The reaction B2H6 → B2H5* + H* (opening one of the surface's Si-Ge bonds) on (2×1)-reconstructed Si0.5Ge0.5(100) with each dimer atom capped by one H (1.22 nm² periodic slab model) was studied in r²SCAN+rVV10 (remark: one random arrangement of the alloy), where its d(B–Ge) of the new bond in the product equals 2.07 Å and its d(H–Si) of the new bond in the product equals 1.49 Å.